| crystal | space group | system | functional | ε⊥ (normal to the (0001) plane) [%] |
|---|---|---|---|---|
| Ca₂P (calcium phosphide) | R3̄m | -1.5% biaxial strain in the (0001) plane | r²SCAN+D3(BJ) | 0.752 |
| NbSi₅C₃Ge₃ | P3m1 | +2.4% biaxial strain in the (0001) plane | DFT (PBE) | -1.798 |
| Ti2S3Te | P3m1 | +1% biaxial strain in the (0001) plane | PBE+D3(BJ) | -0.446 |
| intermetallic LiFe₆Ga₄ | R3̄m | -4.5% biaxial strain in the (0001) plane | DFT (PBEsol) | 1.997 |
| Al₂SnGeO₆ | R3 | -1.2% biaxial strain in the (0001) plane | DFT (PBEsol) | 0.703 |
| PbSbAsO₆ | P312 | +1.2% biaxial strain in the (0001) plane | DFT (PBEsol) | -1.242 |
| HfZrCN | R3m | -3% biaxial strain in the (0001) plane | DFT (PBEsol) | 1.977 |
| WSSe | P6̄m2 | +3% biaxial strain in the (0001) plane | PBE+D3(BJ) | -1.022 |
| ScIn₃O₆ (scandium indium oxide) | R3 | -0.8% biaxial strain in the (0001) plane | DFT (PBE) | 0.798 |
| AgLaOS | P3m1 | +1.6% biaxial strain in the (0001) plane | DFT (PBE) | -0.517 |
| MgCdSSe | P3m1 | +0.75% biaxial strain in the (0001) plane | DFT (PBE) | -0.655 |
| CdCu₂O₃ (cadmium copper oxide) | P3m1 | +0.8% biaxial strain in the (0001) plane | DFT (PBEsol) | -0.802 |
| gamma-In2S3 | P-3m1 | +1% biaxial strain in the (0001) plane | PBE+D3(BJ) | -0.825 |
| YAlO₃ (yttrium aluminum oxide) | R3̄ | +1% biaxial strain in the (0001) plane | DFT (PBEsol) | -0.738 |
| Sb₂S₃ | R3̄m | -0.5% biaxial strain in the (0001) plane | PBE+D3(BJ) | 0.505 |
| Ga₄InN₅ (gallium indium nitride) | R3̄m | +0.5% biaxial strain in the (0001) plane | DFT (PBEsol) | -0.193 |
| HfZrNbS₆ (hafnium zirconium niobium sulfide) | P3m1 | +1.2% biaxial strain in the (0001) plane | PBE+D3(BJ) | -0.426 |
| Mg2CdZn3O6 | P3m1 | +2% biaxial strain in the (0001) plane | DFT (PBE) | -2.037 |
| SnSiGe₂ | R3m | +1% biaxial strain in the (0001) plane | DFT (PBE) | -0.393 |
| Sn₂Sb₂Te₅ | R3m | +1% biaxial strain in the (0001) plane | r²SCAN+rVV10 | -1.110 |
| Zn2SSe | P3m1 | -3.6% biaxial strain in the (0001) plane | DFT (r2SCAN) | 2.288 |
| GaIn₃Se₃S | P3m1 | -1.2% biaxial strain in the (0001) plane | PBE+D3(BJ) | 0.771 |
| FeCoSi (iron cobalt silicide) | P3̄m1 | -1.2% biaxial strain in the (0001) plane | DFT (PBE) | 0.796 |
| intermetallic Ni₂Al₅ | R3̄m | -0.8% biaxial strain in the (0001) plane | DFT-LDA | 0.510 |